Calculated properties

| formula | case | method | remark | most negative stable charge state [e] |
|---|---|---|---|---|
| monoclinic HfO2 | (Al_Hf + Y_Hf) complex | DFT-HSE06 | shallow levels aren't counted | -2 |